First-principles data

PbCoC2O6 in R-3m was studied in r2SCAN, where its E_form equals -1.4 eV atom⁻¹.